Calculated properties

crystal & space group & system & theory & remark & result \\
\hline
gaseous GaH2(NMe2) & - & name: (dimethylamido)dihydridogallium & binary-encounter-Bethe (BEB) theory on G0W0 levels//ωB97X-D3(BJ) & not checked against measurements & electron-impact ionisation rate coefficient for Maxwellian electrons at kT = 2 eV 3.9e-16 m³/s; electron-impact ionisation rate coefficient for Maxwellian electrons at kT = 3 eV 2.9e-15 m³/s; electron-impact ionisation rate coefficient for Maxwellian electrons at kT = 5 eV 1.7e-14 m³/s; electron-impact ionisation rate coefficient for Maxwellian electrons at kT = 10 eV 8.8e-14 m³/s \\
BaF$_2$ & Fm-3m & CaF2 prototype, tensile axis ∥ [110], all other σ$_{ij}$ = 0 & r²SCAN & past the first instability in r2SCAN & [001] lateral strain at a longitudinal tensile strain of 17.5% -3.6 %; [001] lateral strain at a longitudinal tensile strain of 20% -3.8 %; [001] lateral strain at a longitudinal tensile strain of 22.5% -3.8 %; [001] lateral strain at a longitudinal tensile strain of 25% -3.9 %; [001] lateral strain at a longitudinal tensile strain of 27.5% -3.8 %; [001] lateral strain at a longitudinal tensile strain of 30% -3.7 % \\
4H-CSi & - & C$_{\mathrm{i}}$-C$_{\mathrm{i}}$, most stable configuration of each charge state & DD-r2SCAN & not checked against measurements & double donor level (+1/+2) above E$_v$ 0.40 eV; pressure coefficient of the energy separation from the VBM up to the (+2/+1) level 6 meV/GPa; pressure coefficient of the depth of the (+2/+1) charge transition level below the conduction band edge -3 meV/GPa \\
BN & F-43m & O on N's site next to a vacancy of B, charge 0, spin 1, about C3v symmetry, nucleus: B with 4 N at 1.52 to 1.58 Å, 1.52 Å from the atom with the most spin, mean of 6 alike & HSE06 & in a test radical the isotropic part was over 25% off the all-electron value & a$_{iso}$(¹¹B) -7.25 MHz; ¹¹B anisotropic hyperfine constant b (A∥ = a + 2b) 1.43 MHz \\
amorphous InGaZnO_x (In/Ga/Zn molar ratio 1/3/6) & - & O atom (bonded to 1 Ga and 3 Zn; 2.99 Å from the defect) at interstitial H (charge -1; as a hydroxyl; nearest metals Zn at 2.3 Å, Zn at 2.5 Å, Ga at 2.6 Å, Ga at 2.6 Å and Zn at 2.7 Å) & r²SCAN & such values missed their lab check; a learned potential made the glass; it may ionize in a larger cell; metals trap two of the electrons, and in HSE06 such forms are almost never as stable as charge +1 & ¹⁷O quadrupole coupling constant (C_Q) 2.62 MHz; EFG tensor asymmetry 0.80 \\
polar Pca2₁ phase of HfO$_2$ with 3.12 cat.% Ba and 6.25 cat.% Ta & - & σ = 0, single SQS configuration, Hf$_{29}$Ta$_2$BaO$_{64}$ & HSE06 & not checked against measurements & a-axis length 5.266 angstrom; b 5.052 angstrom; c-axis length 5.083 angstrom \\
near-interface oxygen vacancy in the a-Al$_2$O$_3$/SnO(001) stack & - & 7.6 Å into the SnO from interface 1, total charge 0, reaction: the O vacancy + H2 → 2 H on its cations & HISS & one path at one site in one model; not checked against measurements & forward activation energy 0.42 eV; activation energy for the reverse reaction, E$_a$,r 1.13 eV; total-energy change from initial to final state -0.71 eV \\
scission of surface-bound Hf(NH)Br$_3$ into surface-bound HfBr$_3$ and NH on the Hf/N termination of HfN(100) & - & - & harmonic transition-state theory on optB88-vdW//rev-vdW-DF2 & the same calculation in rev-vdW-DF2 missed its lab check on barriers; only an estimate, as no saddle converged & base-10 logarithm of the forward reaction rate constant in s⁻¹ at 200 °C -12.8; base-10 logarithm of the forward reaction rate constant in s⁻¹ at 300 °C -8.4; base-10 logarithm of the forward reaction rate constant in s⁻¹ at 400 °C -5.3; lg(k$_{rev}$/s⁻¹) at 300 °C, site-normalised, unit coverages 10.1 \\
CH$_3$* on Si-precovered Ni-terminated δ-Ni$_2$Si(100) (cell axes ordered b < a < c, 13.4 Si per nm²) & - & surface cell area 1.05 nm² & rev-vdW-DF2 & the surface itself rearranges & shortest adsorbate-to-substrate C–Si bond distance 1.89 angstrom; C-H bond length of the adsorbed species 1.10 angstrom \\
Al substituting for the C atom at a dangling-bond site (three Si back bonds) near the interface between SiO$_2$ and the polar faces of 4H-SiC & - & 4H-SiC(000-1) C-face/SiO$_2$, interface no. 2, 0.9 Å on the semiconductor side & r²SCAN & one site in one model; includes a wider rearrangement of the stack; its depth differs with its charge; not checked against measurements & passivation reaction energy (negative if exothermic) exchanging atoms with fcc Al and graphite (Fermi level at mid-gap of 4H-SiC) 3.24 eV \\
monoclinic O$_2$Zr & - & O$_{\mathrm{i}}$-Si$_{\mathrm{Zr}}$, charge +1, spin 1/2, about C1 symmetry, nucleus: O with 1 Si at 1.78 Å and 2 Zr at 2.10 to 2.22 Å, 2.3 Å from the atom with the most spin & r2SCAN on HSE06 geometries & - & C$_Q$(¹⁷O) -2.74 MHz; net spin within the atom's Voronoi cell 0.101 electrons \\
Ru$_2$Si & Pnma & free-standing 0.8 nm thick (010) film, 4-layer slab & RPBE on rescaled r2SCAN geometries & this method missed its lab check on elements' work functions & work function 4.63 eV \\
B1 MgO & - & Bi$_{\mathrm{Mg}}$ center, q = +3, defect density 1×10²⁰ cm⁻³, without phonon-carrier scattering & PBEsol (partly with r2SCAN force constants) + T-matrix and Boltzmann transport & the same calculation in r2SCAN missed its lab check on dopants that give free carriers; the defect's scattering is probably a little low & κ$_L$ at 200 K 41.8 W/m-K; κ$_L$ at 400 K 26.0 W/m-K; κ$_L$ at 600 K 18.2 W/m-K \\
O vacancy complexed with NH near the m-HfO$_2$(001)/a-SiO$_2$ heterointerface & - & 0.7 Å from interface 1, on the monoclinic HfO$_2$ side & TASK & one site in one model; the passivant doesn't stay bonded at the defect; the defect moves or rebonds away from this site; includes a wider rearrangement of the stack; the same calculation in HSE06 missed its lab check & ε(+5/+4) − E$_{VBM}$ (monoclinic HfO$_2$) 0.18 eV \\
the transition state of the gas-phase protolysis InCp + HCl → InCl + CpH & - & singlet path & ωB97X-D3(BJ) & - & unsigned imaginary frequency ν$_i$ 281 cm^-1; Hirshfeld charge of the first reactant fragment 0.06 e \\
zinc-blende BP & F-43m & W on B's site, neutral, 1 unpaired electron & r2SCAN + T-matrix and Boltzmann transport & this method missed its lab check; leaves out scattering by the defect's spin or reorientation; rough, as its electronic state depends on the k-points; the force constants are rough; sensitive to a small gap between the defect's levels & κ$_{ph}$ (T = 300 K, n$_{def}$ = 1 × 10¹⁷ cm⁻³) 464 W/m-K; lattice thermal conductivity (LTC) with 1 × 10^18 defects/cm^3 at room temperature 422 W/m-K; lattice thermal conductivity at room temperature for a defect concentration of 1 × 10¹⁹ cm⁻³ 283 W/m-K; phonon thermal conductivity at room temperature and a defect density of 1 × 10²⁰ cm⁻³ 104 W/m-K \\
wurtzite AlN & - & Ca$_{\mathrm{Al}}$ center, charge +1, spin 1, about Cs symmetry, nucleus: Al with 4 N at 1.87 to 1.90 Å, 4.54 Å from the atom with the most spin, mean of 2 alike & HSE06 & - & ²⁷Al nuclear quadrupole coupling constant (NQCC) -2.50 MHz; asymmetry parameter of the electric-field-gradient (EFG) tensor 0.57; net spin within the atom's Voronoi cell 0.005 electrons; atomic p spin population ρ$_p$ (PAW sphere) 0.003 electrons; N$_d$↑ − N$_d$↓ in the atom's PAW sphere 0.001 electrons \\
amorphous InGaZnO_x (In/Ga/Zn molar ratio 3/1/2) & - & In atom (with a share of the trapped electrons; neighbours O at 2.11, 2.20, 2.21 and 2.27 Å; nearest metal In at 3.02 Å; 3.26 Å from the defect) at interstitial H (charge -1; as a hydroxyl; nearest metals Zn at 2.4 Å, Zn at 2.5 Å, Ga at 2.9 Å, Ga at 3.2 Å and In at 3.3 Å) & LAK on r2SCAN geometries & such values missed their lab check, which had only other elements; a learned potential made the glass; it may ionize in a larger cell; metals trap two of the electrons, and in HSE06 such forms are almost never as stable as charge +1; includes a lasting rearrangement of the glass & ¹¹⁵In nuclear quadrupole coupling constant (C_Q) 298 MHz; EFG tensor asymmetry 0.29 \\
bare tetragonal SrTiO3(001), TiO2-ended & - & ordered monolayer of the amine C4H11N (R-NH2 → RNH2*, R = butyl), 4.95 molecules/nm², 3 per cell & rev-vdW-DF2 & this kind of calculation missed its lab check; such tilts were far too large & average tail tilt angle from the surface normal 23.3 degrees \\
Ir(acac)(CO)2 adsorbed on Ir(211) precovered with 7.7 CO per nm² & - & 1.82 nm² cell, acac: acetylacetonate & rev-vdW-DF2 & this method missed its lab check on clean surfaces; an adsorbed state may be short-lived; it may split as it lands & adsorption energy ΔE$_{ads}$ (exothermic negative) -2.03 eV; ΔΔE_ads vs. clean surface (positive = weaker binding) 2.33 eV \\
Q³ α-cristobalite SiO$_2$(101) surface (4.9 SiOH nm⁻²) & - & band of the C-H stretch of CH2 bonded to C and N (the higher in wavenumber of 2 such; one mode per cell) at the reacting site after the step O-H* + SiMe3(NEt2) → O-SiMe2(NEt2)* + CH4, cell area 1.6 nm² & rev-vdW-DF2 & the product may have lower forms & bond length averaged over the stretching bonds 1.103 angstrom \\
amorphous In-Zn oxide (In:Zn = 1:5) & - & O atom (bonded to 1 In and 2 Zn at 1.93 to 1.98 Å), defect-free, quenched sample 5 & r2SCAN with semicore states & such values missed their lab check; a learned potential made the glass & ¹⁷O quadrupole coupling constant (C_Q) -3.81 MHz \\
α-Al$_2$O$_3$ & - & Ni$_{\mathrm{i}}$ center, total magnetization (μB): 1 for q = +3, 2 for q = +2 & DD-r2SCAN & the carrier changes its orbital on the way; from an extrapolated curve; such barriers missed their lab check, and real ones can be far lower & classical hole capture barrier at charge +2 from the configuration coordinate diagram 0.03 eV \\
free-standing HfO$_2$ slab (parent phase: polar orthorhombic Pca21, orientation: (001), cation layers: 6) & - & polar axis c, 1×2 cell, with 2 × (OH⁻ added on the positive face and H⁺ added on the negative face), doped with 2 N for O and 1 O vacancy per 52 Å² cell, dopants in the middle layers & r2SCAN+rVV10 & not checked against measurements; the doped film is only metastable; includes a rearrangement of a face; sensitive to the arrangement of H; its sign can depend on which middle layer the dopants took & doping-induced shift of the vacuum level at the positive polar face relative to that at the negative polar face -0.31 eV \\
ordered ZnSe$_{0.25}$S$_{0.75}$ & P-43m & Al$_{\mathrm{i}}$ center, ordered alloy, at the chemical-potential limit that minimizes the defect formation energy, μ_Al = -0.28 eV referenced to the element & r2SCAN with HSE06 band edges & a lower state may be missing; the guest may have taken a host atom's site; not checked against measurements & formation energy at the VBM for charge state +1 1.52 eV \\
amorphous In-Ga-Zn oxide (In:Ga:Zn = 10:1:1) & - & O atom (of a hydroxyl; neighbours Zn at 1.99 Å (which has 5 O), In at 2.25 Å (6 O), In at 2.33 Å (5 O); H at 0.988 Å; 0.99 Å from the defect) at interstitial H (charge +1; as a hydroxyl; nearest metals Zn at 2.5 Å, In at 2.8 Å, In at 2.9 Å, In at 2.9 Å and In at 3.0 Å) & HSE06 ΔSCF on r2SCAN geometries & a learned potential made the glass; without the cell's charged background, about 0.2 eV higher per unit of positive charge & O 1s chemical shift in binding energy, referenced to the average of all O sites in the defect-free film 1.44 eV \\
aqueous equilibrium [Co(C2H4NO2)2(H2O)2] + C2H4NO2⁻ ⇌ [Co(C2H4NO2)3]⁻ + 2 H2O & - & ligand, in any protonation state: glycinate & PBE0-D3(BJ)/SMD//B3LYP-D4 with no outer waters & the same calculation in ωB97M-V/SMD missed its lab check; the method's mean absolute error on like measurements is 10.0 log units & log10 of the association constant at 25 °C 9.8 \\
Si$_{0.5}$Ge$_{0.5}$(001) channel strained to Si with HfO$_2$/SiO$_2$ as gate dielectric & - & O atom (bonded to 2 Si at 1.65 to 1.66 Å with an angle of 139°; 2.3 Å from the defect's centre; 0.1 Å into the Si0.5Ge0.5 from the Si0.5Ge0.5/SiO2 interface at the channel's upper face) at a Si dangling bond (backed by one Ge, one O and one Si) with added Cl (charge 0; 0.2 Å into the Si0.5Ge0.5 from the Si0.5Ge0.5/SiO2 interface at the channel's upper face) in a stack & HSE06 ΔSCF & atoms' shifts narrowly missed their lab check; one small model of the interface; the alloy is an ordered stand-in; includes this model's interface dipole & O 1s core-level shift relative to the mean binding energy inside the defect-free amorphous SiO$_2$ on the channel's upper face -0.88 eV \\
gaseous PH2Br & - & name: bromophosphine & G0W0@ωB97X-D3(BJ)//ωB97X-D3(BJ) & not checked against measurements & binding energy of occupied level 6, counted from the highest, with levels of like energy grouped 20.5 eV; binding energy of occupied level 7, counted from the highest, with levels of like energy grouped 24.9 eV \\
diffusion of the interstitial N along the coincidence interface of RhAl(110) with O-terminated α-quartz SiO2(0001) & - & 10:6 surface unit cells, twist angle 0°, in-plane strain in SiO$_2$ of 0.9% and -1.1% & RPBE & the same calculation in r2SCAN missed its lab check; an idealized interface; metastable, as the host can rebuild around the defect & migration activation energy E$_a$,m parallel to [001] 2.21 eV; migration activation energy E$_a$,m parallel to [1-10] 1.91 eV; lowest activation energy for migration along the boundary minus that in the bulk 1.76 eV; migration barrier in the easiest direction minus the bulk's, plus the segregation energy -1.17 eV \\
LaCl$_3$(10-10) facet & - & reaction La(tfac)2* + Cl* + Htfac(g) → La(tfac)3* + HCl(g) (tfac = trifluoroacetylacetonate) at a top La atom (originally bonded to 8 Cl), 1.96 nm² surface cell & r2SCAN+rVV10 & not checked against measurements & reaction energy of ligand uptake 0.19 eV \\
cluster of 2 Pt atoms on adsorbate-free Si(100) in the p(2×2) buckled-dimer reconstruction & - & lowest-energy motif found, surface reactions not excluded & PBEsol & the same calculation in r2SCAN+rVV10 missed its lab check; an atom lies within the surface; it reacts with the surface, and a lower structure may well be missing & energy released per atom when isolated adatoms aggregate into the cluster (positive if exothermic) 0.20 eV; E$_{form}$ per atom (vs. bulk metal) -0.50 eV \\